DFT results

Compound; Space group; Functional; Result
tetragonal AcScO2Se; #99; r²SCAN shifted to the HSE06 gap; "RI at 589 nm (polarization ⊥ c) 2.19; n (E ∥ c, λ = 589 nm) 2.27"
tetragonal Eu2GeMoO8; #82; r²SCAN shifted to the HSE06 gap; "RI at 589 nm (polarization ⊥ c) 2.19; n (E ∥ c, λ = 589 nm) 2.16"
LiPaS3; C2/m; r²SCAN+rVV10 shifted to the HSE06 gap; "index of refraction at 589 nm for light polarized perpendicular to the ab-plane 2.52; refractive index along the b axis at 589 nm 2.71; a-axis refractive index at 589 nm 2.71"
monoclinic Ba2ZnAsN; #11; r²SCAN+rVV10 shifted to the HSE06 gap; "RI at 589 nm (3° from the c axis) 3.29; n(589 nm) nearly ⊥ bc 3.74; refractive index along the b axis at 589 nm 4.16"
monoclinic TlAsBr3; #12; r²SCAN+rVV10 shifted to the HSE06 gap; "refractive index at 589 nm for light polarized at 6° to a 2.13; refractive index approximately perpendicular to (001) at a wavelength of 589 nm 2.26; refractive index along the b axis at 589 nm 2.49"
rhombohedral Na2Fe3Cl8; #148; r²SCAN+U shifted to the HSE06 gap; "RI at 589 nm (polarization ⊥ c) 1.79; n (E ∥ c, λ = 589 nm) 1.76"
Na2CdCoO4; I-4; r²SCAN+U shifted to the HSE06 gap; "RI at 589 nm (polarization ⊥ c) 2.48; n (E ∥ c, λ = 589 nm) 2.02"
triclinic Bi2Au5F21; #2; r²SCAN shifted to the HSE06 gap; "n (λ = 589 nm, E at 33° to b) 1.75; RI at 589 nm (48° from the c axis) 1.82; refractive index at 589 nm for light polarized at 34° to a 1.85"
monoclinic Sr2P7Cl; #15; r²SCAN+rVV10 shifted to the HSE06 gap; "refractive index at 589 nm normal to the bc plane 2.83; refractive index along the b axis at 589 nm 2.85; n (E ∥ c, λ = 589 nm) 2.94"
tetragonal Tl2NbO3F; #107; r²SCAN+rVV10 shifted to the HSE06 gap; "RI at 589 nm (polarization ⊥ c) 2.40; n (E ∥ c, λ = 589 nm) 2.32"
tetragonal Mg30CoFeO32; #123; r²SCAN+U shifted to the HSE06 gap; "RI at 589 nm (polarization ⊥ c) 1.74; n (E ∥ c, λ = 589 nm) 1.75"
BiScIn2S6; P21/m; r²SCAN shifted to the HSE06 gap + SOC; "RI at 589 nm (39° from the c axis) 2.94; refractive index at 589 nm for light polarized at 13° to a 3.15; refractive index along the b axis at 589 nm 3.17"
triclinic C11H15BO3; #2; r²SCAN+rVV10 shifted to the HSE06 gap; "RI at 589 nm (36° from the c axis) 1.57; refractive index at 589 nm for light polarized at 38° to a 1.80; refractive index at 589 nm for light polarized at 52° to a 1.83"
monoclinic Na3YNp2S6; #12; r²SCAN shifted to the HSE06 gap; "index of refraction at 589 nm for light polarized perpendicular to the ab-plane 2.28; refractive index along the b axis at 589 nm 3.01; a-axis refractive index at 589 nm 3.01"
trigonal NaBaCeCl6; #163; r²SCAN+U shifted to the HSE06 gap; "RI at 589 nm (polarization ⊥ c) 1.59; n (E ∥ c, λ = 589 nm) 1.58"
KNaNbCl6; P-31c; r²SCAN+rVV10 shifted to the HSE06 gap; "RI at 589 nm (polarization ⊥ c) 1.69; n (E ∥ c, λ = 589 nm) 1.72"
trigonal BaPdCr2O8; #147; r²SCAN shifted to the HSE06 gap; "RI at 589 nm (polarization ⊥ c) 2.60; n (E ∥ c, λ = 589 nm) 2.41"
monoclinic W2O2(PO4)(P2O7); #14; r²SCAN+U shifted to the HSE06 gap; "n (E ∥ c, λ = 589 nm) 1.78; refractive index along the b axis at 589 nm 1.83; refractive index at 589 nm normal to the bc plane 1.87"
rhombohedral Li2NpZrO6; #146; r²SCAN shifted to the HSE06 gap; "RI at 589 nm (polarization ⊥ c) 2.16; n (E ∥ c, λ = 589 nm) 2.19"
monoclinic Cs3Pr2PmS6; #12; r²SCAN+rVV10 shifted to the HSE06 gap; "index of refraction at 589 nm for light polarized perpendicular to the ab-plane 2.22; refractive index along the b axis at 589 nm 2.32; a-axis refractive index at 589 nm 2.32"
hexagonal CmCl3; #176; r²SCAN shifted to the HSE06 gap; "RI at 589 nm (polarization ⊥ c) 1.92; n (E ∥ c, λ = 589 nm) 1.97"
monoclinic Rb2KGaBr4; #10; r²SCAN+rVV10 shifted to the HSE06 gap; "RI at 589 nm (35° from the c axis) 1.81; refractive index at 589 nm for light polarized at 15° to a 1.82; refractive index along the b axis at 589 nm 1.82"
tetragonal K3IF8; #139; r²SCAN shifted to the HSE06 gap; "RI at 589 nm (polarization ⊥ c) 1.64; n (E ∥ c, λ = 589 nm) 1.65"
WMoSe3S; P-6m2; r²SCAN+rVV10 shifted to the HSE06 gap; "RI at 589 nm (polarization ⊥ c) 4.86; n (E ∥ c, λ = 589 nm) 3.31"